Simulation summary

amorphous Si3N4 film surface with NH2 and NH site densities of 4.3 and 4.3 nm⁻², respectively, tricarbonyl(trimethylenemethane)ruthenium adsorbed on a full inhibitor layer of methanesulfonic acid (bound by MeSO3H + NH2* → CH3SO3* + NH3; 3.4 per nm²), less one molecule per cell,, surface cell area 1.16 nm², p = 10 Pa
functional: transition-state theory on ωB97M-V//r²SCAN+rVV10
remark: not checked against measurements; one patch of a glass that a learned potential made; the slab has a lower form; with estimated vibrations
log10 of the fractional coverage of physisorbed or chemisorbed intact molecules in equilibrium with the gas at 250 °C, not counting reactions: -7.6

amorphous TiO2 with 4.1 OH per nm², tetrakis(dimethylamido)titanium adsorbed on a full inhibitor layer of bis(dimethylamino)dimethylsilane (bound by SiMe2(NMe2)2 + H* → SiC4H12N* + C2H7N; 2.0 per nm²), 1.46 nm² cell, gas at 10 Pa
functional: transition-state theory on HSE06-D3(BJ)//r²SCAN+rVV10
remark: not checked against measurements; one patch of a glass that a learned potential made; with estimated vibrations
log10 of the fractional coverage of physisorbed or chemisorbed intact molecules in equilibrium with the gas at 250 °C, not counting reactions: -6.2

α-cristobalite SiO2(101) with 4.9 OCH3 per nm², (dimethylamino)trimethylsilane adsorbed, 1.63 nm² cell, gas at 10 Pa
functional: transition-state theory on ωB97M-V//r²SCAN+rVV10
remark: not checked against measurements; a lower, reacted state exists
log10 of the fractional coverage of physisorbed or chemisorbed intact molecules in equilibrium with the gas at 250 °C, not counting reactions: -9.1

amorphous HfO2 with 6.7 OH per nm², tetrakis(dimethylamido)hafnium adsorbed on a full inhibitor layer of pivalic acid (bound by tBuCOOH + OH* → C5H9O2* + H2O; 3.3 per nm²), 1.19 nm² cell, gas at 10 Pa
functional: transition-state theory on HSE06-D3(BJ)//r²SCAN+rVV10
remark: not checked against measurements; one patch of a glass that a learned potential made; with estimated vibrations
log10 of the fractional coverage of physisorbed or chemisorbed intact molecules in equilibrium with the gas at 250 °C, not counting reactions: -9.7

clean W(110) surface, pentakis(dimethylamido)tantalum adsorbed on a full inhibitor layer of acetic acid (bound by AcOH → C2H3O2* + ½ H2; 7.4 per nm²), less one molecule per cell,, surface cell area 1.48 nm², p = 10 Pa
functional: transition-state theory on rev-vdW-DF2//r²SCAN+rVV10
remark: not checked against measurements; with estimated vibrations
log10 of the fractional coverage of physisorbed or chemisorbed intact molecules in equilibrium with the gas at 250 °C, not counting reactions: -11.8

amorphous Al2O3 with 7.2×10¹⁴ OH/cm², tetrakis(dimethylamido)molybdenum adsorbed on a full inhibitor layer of (dimethylamino)trimethylsilane (bound by SiMe3(NMe2) + H* → SiC3H9* + C2H7N; 2.7 per nm²), less one molecule per cell,, surface cell area 1.11 nm², p = 10 Pa
functional: transition-state theory on HSE06-D3(BJ)//r²SCAN+rVV10
remark: not checked against measurements; one patch of a glass that a learned potential made; the slab has a lower form; with estimated vibrations
log10 of the fractional coverage of physisorbed or chemisorbed intact molecules in equilibrium with the gas at 250 °C, not counting reactions: -5.9

clean Ru(0001) surface, bis(ethylcyclopentadienyl)ruthenium adsorbed on a full inhibitor layer of acetic acid (bound by AcOH → C2H3O2* + ½ H2; 7.6 per nm²), less one molecule per cell,, surface cell area 1.57 nm², p = 10 Pa
functional: transition-state theory on r²SCAN+rVV10
remark: not checked against measurements; with estimated vibrations
log10 of the fractional coverage of physisorbed or chemisorbed intact molecules in equilibrium with the gas at 250 °C, not counting reactions: -8.9

bare Mo(110), MoCl5 adsorbed on a full inhibitor layer of pyrrole (bound by pyrrole → C4H4N* + ½ H2; 4.6 per nm²), 1.54 nm² cell, gas at 10 Pa
functional: transition-state theory on r²SCAN+rVV10
remark: not checked against measurements; each molecule is taken to wait as the bound ion; the adsorbed precursor is ionized, so this holds only at about one per cell; with estimated vibrations
log10 of the fractional coverage of physisorbed or chemisorbed intact molecules in equilibrium with the gas at 400 °C, not counting reactions: 0.0